Calculated properties

Calculations on the (11-20) surface of Ce2N2Se (space group P-3m1) (5.8 Å film) with HSE06 yield an electron affinity χ of 2.57 eV.

In the lab, O2Sn (P42/mnm) shows an electron affinity of 4.5 eV. With r2SCAN+D3(BJ), we obtain for a 2D form of O2Sn (space group P-3m1, #164) (3L) an electron affinity χ of 5.77 eV.

With optB88-vdW, we obtain for a (100)-oriented surface of AsCdCs2H (space group P2_1/m, #11) (21.7 Å thick film) an electron affinity χ of 0.33 eV.

Calculations on a (11-20)-oriented surface of F6KRh (space group R-3m, #166) (3.8 Å thick film) with r2SCAN yield an electron affinity χ of 7.72 eV.

Calculations on a 2D form of Hf2Se7Te3Zr3 (space group Cm, #8) (layer number N = 1) with r2SCAN+D3(BJ) yield an electron affinity χ of 4.98 eV.

With N12-SX, we obtain for the (11-20) surface of InAl2NAs2 (space group P3m1) (9.6 Å film) an electron affinity χ of 4.07 eV.

Measurements on InSb (cubic, F-43m) find an electron affinity of 4.59 eV. Calculations on a (101)-oriented surface of InSb (space group P4_2/mnm, #136) (12.0 Å thick film) with r2SCAN yield an electron affinity χ of 4.05 eV.

With LDA, we obtain for a (010)-oriented surface of Bi2O3 (space group Pbcn, #60) (7.8 Å thick film) an electron affinity χ of 2.66 eV.

With r2SCAN, we obtain for a (11-20)-oriented surface of Ac2S2Te (space group P-3m1, #164) (7.3 Å thick film) an electron affinity χ of 2.29 eV.

Calculations on a (001)-oriented surface of Br2Cr (space group P4_2/mnm, #136) (9.4 Å thick film) with PBEsol+U yield an electron affinity χ of 5.10 eV.

With PBEsol, we obtain for a (100)-oriented surface of Ge4Si (space group C2/m, #12) (film thickness: 5.7 Å, termination: H) an electron affinity χ of 3.30 eV.

Calculations on a (110)-oriented surface of NV (space group I4_1md, #109) (5.6 Å thick film) with r2SCAN yield an electron affinity χ of 3.04 eV.

Calculations on a (0001)-oriented surface of Cl3Pu (space group P6_3/m, #176) (8.3 Å thick film) with LDA+U+SOC yield an electron affinity χ of 4.05 eV.

Calculations on a (010)-oriented surface of Ba3O6W (space group C2/m, #12) (6.1 Å thick film) with HSE06 yield an electron affinity χ of 1.54 eV.

Calculations on the (11-20) surface of GaBP2 (space group P3m1) (7.0 Å film) with MS0 yield an electron affinity χ of 4.02 eV.

With SCAN+rVV10, we obtain for the (11-20) surface of Sn2Ge3SeTe4 (space group R3m) (6.5 Å film) (remark: doubtful: the cell's symmetry or starting geometry may have kept it from a lower structure) an electron affinity χ of 4.35 eV.